DFT results

Q: What does ωB97M-V//ωB97X-D3(BJ) give for the gas-phase adduct of RhCl₃ with N₂H₄ preceding oxidative addition to form Rh(NH₂)₂Cl₃ (singlet state) (remark: not checked against measurements; a ground state's spin is unsure)?
A: The enthalpy at 298 K relative to the separated reactants is -184.8 kJ/mol.

Task: estimate the r2SCAN+rVV10 result for the reaction Si-O + HBr → Si-Br + H-O of one molecule with one Si-O bond in amorphous SiO2 of ordinary density, built by bond switching (mean over 3 typical bonds) (remark: this method missed its lab check on reaction energies; the glass is a bond-switching model; at some sites the attacked bond doesn't fully break).
Answer: reaction energy (from the free gas and the empty glass, negative if favourable) 1.45 eV

Task: estimate the r2SCAN-D4/SMD//B3LYP-D4 result for HF cleavage of the Si-O bond in Si(CF₃)(OH)₂-OSiH₃, a cluster model of a low-k film or silane monolayer, in aqueous solution (associative pathway, 3 additional explicit waters, etchant concentration 1 mol/L) (remark: this method missed its lab check; the change with temperature is unreliable).
Answer: log10 of the Eyring rate per bond in s⁻¹ (80 °C, 1 mol/L of etchant) 7.6

Q: What does r2SCAN meta-GGA give for an In atom (bonded to 4 O; to 5 O without the defect; 2.37 Å from the defect) at an O vacancy (charge 0; the missing O was bonded to 2 In and 1 Ga; nearest metals In at 1.6 Å, Ga at 1.7 Å, In at 2.4 Å, Zn at 3.3 Å and In at 3.6 Å) in a-InGaZnO (In:Ga:Zn = 5:1:6) (remark: such values missed their lab check, which had only other elements; a learned potential made the glass; it may ionize in a larger cell)?
A: The quadrupole coupling C_Q of ¹¹⁵In is -226 MHz and the field-gradient asymmetry η is 0.14.

Task: estimate the ωB97X-D3(BJ) result for vapor-phase SiHCl insertion into a bond of AlF₃ producing Al(SiHClF)F₂.
Answer: reaction entropy at 298 K and 1 bar -141.9 J/(mol K) and zero-point contribution to the reaction enthalpy 10.7 kJ/mol

Q: What does TASK give for a C vacancy near the interface of SiO₂ on the polar faces of 4H-SiC (model 3) (in 4H-SiC, 1.2 Å from Si-face SiO₂/4H-SiC(0001) interface 1, site coordinated by 4 Si) (remark: one site in one model; the defect moves or rebonds away from this site; the same calculation in HSE06 missed its lab check)?
A: The effective correlation energy U (charge +1) is -0.63 eV and the effective correlation energy U (charge 0) is 1.88 eV.

Q: What does LDA on r2SCAN+rVV10 geometries give for (001)-oriented polar orthorhombic Hf₀.₅Zr₀.₅O₂ (space group Pca2_1) between short-circuited nitrogen-terminated MoN(0001) electrodes (single-domain ordered-alloy film of 8 cation layers, abrupt interfaces, NiAs-type MoN coherently strained to the film, cubic fluorite as the polarization reference) (remark: the same calculation in HSE06 missed its lab check; the electrode is strained by up to 8.1%; an electrode reconstructed)?
A: The hole barrier (interface that the polarization points toward) is 1.22 eV.

Task: estimate the rev-vdW-DF2 result for the reaction SiH4* → SiH3* + H* on Si-terminated TaSi2(10-12) precovered with 3.9 N(CH3)2 per nm² (1.53 nm² cell) (remark: not checked against measurements; the layer rearranges into a higher form than its reference, and a lower one may exist; the surface itself rearranges).
Answer: reaction energy (each species adsorbed separately) -0.54 eV

Task: estimate the r2SCAN on HSE06 geometries result for a Zr–S defect pair (ZrHf–SO) in m-hafnium dioxide (charge -1, spin 1/2, on the O site with 3 Hf at a mean 2.08 Å, about C1 symmetry, nucleus: S with 3 Hf at 2.37 to 3.06 Å, 1 Zr at 2.40 Å and 2 O at 2.68 to 2.70 Å, part of the defect, 2.4 Å from the atom with the most spin).
Answer: quadrupole coupling eQVzz/h of ³³S -7.36 MHz and net spin on the atom (in its Voronoi cell) 0.019 electrons

Task: estimate the r2SCAN on HSE06 geometries result for a Zn–Mg defect pair (ZnAl–MgAl) in alpha-aluminium oxide (charge -1, spin 1/2, about C1 symmetry, nucleus: O with 3 Al at 1.82 to 1.96 Å and 1 Mg at 2.09 Å, 2.73 Å from the atom with the most spin) (remark: HSE06, which gave the structure, may spread the hole too far).
Answer: net spin on the atom (in its Voronoi cell) 0.068 electrons

Task: estimate the RPBE on rescaled r2SCAN geometries result for I trapped at a vacancy of O in IrO2 in P42/mnm (I next to 4 Ir and 6 O) (remark: not checked against measurements; the small cell strains the interstitial, raising its energy).
Answer: binding energy of interstitial I to the vacancy (positive if they attract, without zero-point energy) 4.45 eV and binding energy of interstitial I to the vacancy (positive if they attract, with zero-point energy from r2SCAN) 4.45 eV

Task: estimate the harmonic transition-state theory on RPBE//rev-vdW-DF2 result for the reaction Al(C2H5)3* → Al(C2H5)2* + C2H5* on Al-terminated RuAl(100) precovered with 1.9 chd per nm² (1.61 nm² cell, chd: 1,3-cyclohexadiene) (remark: the barrier may be too high, as the path starts above the reactants' lowest state; may be too fast, as any rise to the separated fragments isn't counted).
Answer: log10 of the reaction probability per collision from the gas (300 °C, if the layer doesn't block it) -14.5

Q: What does ωB97M-V/SMD//B3LYP-D4 give for the oxidation by aqueous H₂SO₅ of the Si–Si bond in silicon modeled as a SiH₂F–SiH₃ cluster (3 additional explicit water molecules, 1 M preassociated etchant, stepwise oxidation) (remark: this method missed its lab check)?
A: The Gibbs energy barrier at 25 °C (largest rise from the reactants or any minimum reached first) is 91.7 kJ/mol and the log10 of the Eyring rate per bond in s⁻¹ (25 °C, 1 mol/L of preassociated etchant) is -3.3.

Task: estimate the BEEF-vdW on rev-vdW-DF2 geometries result for an ordered monolayer of the alcohol C8H18O (R-OH → RO* + H*, R = octyl, H* on a surface anion) on unmodified MgO (100) surface (coverage 3.25 molecules nm⁻², 2 per surface cell) (remark: this kind of calculation missed its lab check; such changes were mostly too negative; protons moved, so the layer isn't quite the equation's product).
Answer: change in work function on coating (the step in the vacuum level, with no band bending) -0.06 eV

Task: estimate the r2SCAN+rVV10 result for a bilayer of GaSe-type GaInS2 (S-In-Ga-S from the bottom) on SnS2 midway between AbC AbbA and AbC BccB stacking (site letters run upward, cations lowercase and anions uppercase, layers constrained to equal in-plane lattice constants) (remark: not checked against measurements).
Answer: energy relative to AbC AbbA stacking 13.24 meV per unit cell, interlayer spacing between the facing atomic planes 3.196 Å and electrostatic potential step (vacuum above minus below) 432.2 mV

Task: estimate the r2SCAN meta-GGA result for an H atom (neighbours Ga at 1.68 Å (which has 4 O), In at 1.88 Å (4 O); nearest O at 2.43 and 2.44 Å) at an O vacancy with one H 3.4 Å away (charge 0; as H on metal; the missing O was bonded to 2 In and 1 Ga; the metals nearest to the vacant site are In at 2.0 Å, In at 2.1 Å, In at 3.4 Å, In at 3.5 Å and In at 3.7 Å) in a-InGaO (In:Ga = 3:1) (remark: a learned potential made the glass; this form is never the stable one in HSE06).
Answer: net s spin on the atom (in its PAW sphere) 0.003 electrons